Calculated properties

an optimally tuned hybrid (PBE-based, with a spin-orbit correction) gives orthorhombic Cu1 Hg1 I1 Te1 (Pna2_1, orthorhombic) a theoretical energy difference ΔEg between the smallest direct and fundamental band gaps using the optimally tuned (OT) hybrid of 0.00 eV.